Task: estimate the r2SCAN+rVV10 result for SbAs3 (R-3m).
Answer: volume 24.6 Å³ per atom

Task: estimate the r2SCAN result for LaPaPt2Ge2 (P-3m1).
Answer: absorption of a small sphere in water (400 to 700 nm) 12 μm²/μm³ and absorption of a small sphere in water (700 to 1350 nm) 6.0 μm²/μm³

Q: What does r2SCAN+rVV10 give for S (Cc)?
A: The gap slope with pressure is -45.9 meV/GPa, the calculated gap slope with log volume is 0.30 eV, the calculated least direct gap slope with log volume is 0.45 eV and the hydrostatic bulk modulus is 6.6 GPa.
As measured, S (orthorhombic, Fddd) has a pressure slope of the gap of -74 meV/GPa (298 K, indirect gap, up to 25 GPa, optical absorption) and a bulk modulus of 7.7 GPa.

Q: What does r2SCAN give for Zn5Al (C2/m)?
A: The reflectance (450 nm) is 77 %, the reflectance (550 nm) is 82 %, the reflectance (633 nm) is 94 % and the reflectance (650 nm) is 94 %.

Q: What does r2SCAN give for Mg5Rh4Ga2 (P-1)?
A: The mean Bader basin volume (Mg) is 6.7 Å³, the mean Bader basin volume (Rh) is 29.1 Å³ and the mean Bader basin volume (Ga) is 13.6 Å³.

Task: estimate the r2SCAN with spin–orbit coupling result for MoPt9In2 (P4/mmm).
Answer: magnetic anisotropy constant 0.31 MJ/m³ and magnetic anisotropy energy 0.37 meV per magnetic atom

Q: What does r2SCAN+rVV10 give for NbSe2ICl (P-1)?
A: The mean Bader charge (Nb) is 1.62 e, the mean Bader charge (Se) is -0.27 e, the mean Bader charge (I) is -0.43 e and the mean Bader charge (Cl) is -0.65 e.

Q: What does r2SCAN give for Hf4ZnGeC2 (P-6m2)?
A: The electrons per atom (filled shells, Hf 5d) is 3.0, the band centre from the Fermi level (filled shells, Hf 5d) is -2.90 eV, the electrons per atom (filled shells, Zn 3d) is 9.9, the band centre from the Fermi level (filled shells, Zn 3d) is -6.86 eV, the electrons per atom (filled shells, Ge 4s) is 1.4 and the band centre from the Fermi level (filled shells, Ge 4s) is -8.79 eV.

Q: What does r2SCAN give for CuHgSBr (Pbam)?
A: The mean Bader charge (Cu) is 0.54 e, the mean Bader charge (Hg) is 0.59 e, the mean Bader charge (S) is -0.56 e and the mean Bader charge (Br) is -0.57 e.

Task: estimate the r2SCAN result for La3MnN5 (I4/mcm).
Answer: formation energy -1.25 eV per atom

Q: What does r2SCAN give for LiScIn4S8 (R3m)?
A: The field gradient Vzz (Li) is 0.00 ×10²¹ V/m², the field gradient Vzz (Sc) is 0.35 ×10²¹ V/m², the field gradient's asymmetry (Sc) is 0.00, the quadrupole coupling size (Sc) is 1.84 MHz and the highest NQR line (Sc) is 0.394 MHz.

Task: estimate the HSE06 result for K2CrF5 (C2/c).
Answer: calculated least direct gap 5.30 eV